DFT results

* bare Mo(110), surface Mo atom (bonded to 10 Mo, and to Si of the adsorbate; 0.1 Å above the adsorbate-free surface's top heavy atom) beside the adsorbed product of the step SiH3* → SiH2* + H* (earlier: SiH4 dissociates at its bond to H), coverage 0.89 per nm²: r2SCAN on r2SCAN+rVV10 geometries (remark: the product may have lower forms) Bader charge of Mo (ground state) 0.08 e, Bader charge of Mo (with the core hole, counting its charge) -0.36 e